Simulation summary

crystal; system; theory; remark; transition-state energy (relative to the separated reactants) [eV]; activation barrier (from the adsorbed state) [eV]; shift of the transition-state energy by the inhibitor (inhibited less uninhibited surface, each at its best site) [eV]
amorphous HfO2 with 6.7 OH/nm²; "reaction O-H* + HfCp(NMe2)3 → O-Hf(C5H5)(NMe2)2* + HNMe2 (HfCp(NMe2)3 = (cyclopentadienyl)tris(dimethylamido)hafnium) at a full inhibitor layer of 1,2,4-triazole (bound by triazole + OH* → C2H2N3* + H2O; 4.2 per nm²), 1.19 nm² cell"; r2SCAN+rVV10; "not checked against measurements; a surface atom is drawn up, over an unknown barrier; from a constrained structure, not a true saddle; one patch of a glass that a learned potential made"; 1.61; 2.61; 3.34